{"compound": "amorphous HfO2 surface bearing 6.7 OH groups per nm²", "system": "reaction [C5H7O2]* + Hf(MeCp)2Me2 → Me* + [C5H7O2]Hf(MeCp)2Me* (Hf(MeCp)2Me2 = dimethylbis(methylcyclopentadienyl)hafnium) at a full inhibitor layer of acetylacetone (enol) (bound by Hacac + OH* → C5H7O2* + H2O; 3.3 per nm²), less one molecule per cell,, at a gas pressure of 10 Pa, in a 1.19 nm² simulation cell", "method": "transition-state theory on ωB97M-V//r2SCAN+rVV10", "remark": "not checked against measurements; an unconfirmed saddle; one patch of a glass that a learned potential made; the product can fall back, so it assumes a further step that takes 1 s; with estimated vibrations", "log10 of the net rate per site in s⁻¹, ignoring competing reactions (150 °C)": -20.7, "log10 of the net rate per site in s⁻¹, ignoring competing reactions (250 °C)": -19.6, "log10 of the net rate per site in s⁻¹, ignoring competing reactions (350 °C)": -19.1}